DFT results

| Crystal | Space group | Case | Theory | Result |
|---|---|---|---|---|
| cubic Sc2O3 | Ia-3 | Rh on Sc's site, on the 8a site with 6 O neighbours at a mean 2.12 Å | DD-RSH-CAM | nearest-neighbour Rh–O distance, charge state 0 2.07 Å; Δr(Rh) from the lattice site, q = 0 0.00 Å; nearest-neighbour Rh–O distance, charge state -1 2.13 Å; Δr(Rh) from the lattice site, q = -1 0.00 Å; nearest-neighbour Rh–O distance, charge state -2 2.37 Å; Δr(Rh) from the lattice site, q = -2 0.00 Å |
| ordered Hf0.5Zr0.5O2 | P21, monoclinic | Zr-site Rh (Rh_Zr), an ordered alloy | DD-RSH-CAM | nearest-neighbour Rh–O distance, charge state +3 1.91 Å; Δr(Rh) from the lattice site, q = +3 0.19 Å; nearest-neighbour Rh–O distance, charge state +2 1.84 Å; Δr(Rh) from the lattice site, q = +2 0.38 Å; nearest-neighbour Rh–O distance, charge state +1 1.88 Å; Δr(Rh) from the lattice site, q = +1 0.34 Å |